Compound & Case & Functional & Remark & Result \\
\hline
a-HfO$_2$ slab with 6.7 surface OH per nm² & reaction O-H* + Mo(NMe2)4 → O-Mo(NMe2)3* + HNMe2 (Mo(NMe2)4 = tetrakis(dimethylamido)molybdenum), 1.19 nm² surface unit cell, gas-phase pressure of 10 Pa & transition-state theory on HSE06-D3(BJ)//r2SCAN+rVV10 & r2SCAN+rVV10 missed its lab check on sticking probabilities; a spin crossing wasn't calculated; its electronic state is in doubt; one patch of a glass that a learned potential made; the path was followed in a higher electronic state & decadic logarithm of the reverse reaction rate constant, k in s⁻¹, at 250 °C 4.1; log10 of the reaction probability per impingement at T = 250 °C -0.1 \\
bare cubic TaN(100), distorted & MoCl5 adsorbed, cell footprint 1.54 nm² & r2SCAN+rVV10 & not checked against measurements; a structure isn't fully relaxed; includes a rearrangement of the surface; the ideal slab's distortion is peculiar to this cell & molecular adsorption energy, E(surface + molecule) − E(surface) − E(molecule) -8.25 eV \\
clean tungsten (110) surface & MoCl5 adsorbed on a full inhibitor layer of 1-octanethiol (bound by OctSH → C8H17S* + ½ H2; 6.1 per nm²), 1.48 nm² surface unit cell, gas-phase pressure of 10 Pa & transition-state theory on rev-vdW-DF2//r2SCAN+rVV10 & not checked against measurements; the adsorbed precursor is ionized, so this holds only at about one per cell; with estimated vibrations & log10 θ$_{eq}$ of the intact molecule at 400 °C, neglecting reactions -8.0 \\
Si(100)-(2×1):Cl with one Cl per dimer atom & reaction Cl* + HfCp(NMe2)3 → NMe2* + Hf(C5H5)Cl(NMe2)2 (HfCp(NMe2)3 = (cyclopentadienyl)tris(dimethylamido)hafnium), 1.18 nm² surface unit cell, gas-phase pressure of 10 Pa & transition-state theory on r2SCAN+rVV10 & this method missed its lab check on sticking probabilities; a lower path may exist; an electron probably moves on adsorption & base-10 logarithm of the per-site net rate in s⁻¹ at 150 °C, assuming no competing reactions -13.4; base-10 logarithm of the per-site net rate in s⁻¹ at 250 °C, assuming no competing reactions -11.6; base-10 logarithm of the per-site net rate in s⁻¹ at 350 °C, assuming no competing reactions -10.4; base-10 logarithm of the per-site net rate in s⁻¹ at 450 °C, assuming no competing reactions -9.7 \\